Simulation summary

At the transition-state theory on optB88-vdW//r²SCAN+rVV10 level, the reaction HfI4 → HfI3* + I* at a full inhibitor layer of acetic acid (bound by AcOH → C2H3O2* + ½ H2; 7.4 per nm²), less one molecule per cell, on bare W(110) slab (1.48 nm² cell, gas at 10 Pa) (remark: not checked against measurements; the inhibitors move aside, over an unknown barrier; with estimated vibrations) shows a Arrhenius activation energy of the reaction from the adsorbed state (250 °C) of 1.66 eV, a log10 of the rate constant of the reaction from the adsorbed state in s⁻¹ (250 °C) of -3.8, a log10 of the reverse rate constant in s⁻¹ (250 °C) of 11.6 and a log10 of the forward rate per site in s⁻¹, ignoring the reverse reaction (250 °C) of -12.4.

At the transition-state theory on rev-vdW-DF2//r²SCAN+rVV10 level, the reaction iPrOH → OiPr* + H* (by O-H scission, opening one of the surface's Si-N bonds; iPrOH = isopropanol) on amorphous Si3N4 with 4.3 NH2 and 4.3 NH per nm² (1.16 nm² cell, gas at 10 Pa) (remark: this method missed its lab check on sticking probabilities; its edge-sharing tetrahedra may be unusually reactive; one patch of a glass that a learned potential made; the slab has a lower form) shows a Arrhenius activation energy of the reaction from the adsorbed state (250 °C) of 1.23 eV, a log10 of the rate constant of the reaction from the adsorbed state in s⁻¹ (250 °C) of -0.2, a log10 of the reverse rate constant in s⁻¹ (250 °C) of -1.2 and a log10 of the forward rate per site in s⁻¹, ignoring the reverse reaction (250 °C) of -5.4.

According to transition-state theory on rev-vdW-DF2//r²SCAN+rVV10, the reaction Ru(EtCp)(dmpd) → C14H19Ru* + H* (by C-H scission; Ru(EtCp)(dmpd) = (2,4-dimethylpentadienyl)(ethylcyclopentadienyl)ruthenium) at a full inhibitor layer of butanal (bound by butanal → C4H7O* + ½ H2; 3.8 per nm²), less one molecule per cell, on bare Ru(0001) (1.57 nm² cell, gas at 10 Pa) (remark: not checked against measurements; with estimated vibrations) has a Arrhenius activation energy of the reaction from the adsorbed state (250 °C) of 0.41 eV, a log10 of the rate constant of the reaction from the adsorbed state in s⁻¹ (250 °C) of 10.1, a log10 of the reverse rate constant in s⁻¹ (250 °C) of 6.1 and a log10 of the reaction probability per collision (250 °C) of -4.1.

According to transition-state theory on r²SCAN+rVV10, the reaction InMe3 → InMe2* + Me* (InMe3 = trimethylindium) at a full inhibitor layer of (dimethylamino)trimethylsilane (bound by SiMe3(NMe2) → SiC5H14N* + ½ H2; 2.0 per nm²) on bare Mo(110) (1.54 nm² cell, gas at 10 Pa) (remark: not checked against measurements; from a constrained structure, not a true saddle; the inhibitors move aside, over an unknown barrier; the top may be a constrained point on the way into the layer; with estimated vibrations) has a Arrhenius activation energy of the reaction from the adsorbed state (250 °C) of 0.54 eV, a log10 of the prefactor of the reaction from the adsorbed state in s⁻¹ (250 °C) of 11.1, a log10 of the rate constant of the reaction from the adsorbed state in s⁻¹ (250 °C) of 5.9 and a log10 of the reaction probability per collision (250 °C) of -6.6.